First-principles data

compound	system	functional	remark	quadrupole coupling C_Q of ¹⁷O [MHz]	field-gradient asymmetry η
InGaZnO4 in a low-density amorphous state at 4.75 g/cm³	O atom (bonded to 1 In, 2 Ga and 1 Zn; to 1 In, 1 Ga and 1 Zn without the defect; 2.94 Å from the defect) at interstitial H (charge -1; as H on metal; nearest metals In at 1.7 Å, Zn at 3.2 Å, Ga at 3.4 Å, Ga at 3.7 Å and Zn at 3.8 Å)	r2SCAN	such values missed their lab check; a learned potential made the glass; usually not the lowest form at this charge; the sign means little, as η is near 1	-2.91	0.96